Calculated properties

1. V_S vacancy in freestanding 1L-MoS2 (2H phase) at biaxial strain ε = +4% (tensile): dielectric-dependent range-separated hybrid r2SCAN stable charge state at midgap Fermi level 0.00 e, most positive thermodynamically stable charge 0.00 e, most negative stable charge state -1 e
2. Mo on W's site beside O on Se's site in free-standing monolayer 2H-WSe2: DFT-HSE06 stable charge state at midgap Fermi level 0.00 e, sole stable charge state 0.00 e
3. V_S vacancy in freestanding 1L-WS2 (2H phase) at biaxial strain ε = +2% (tensile): rev-vdW-DF2 stable charge state at midgap Fermi level 0.00 e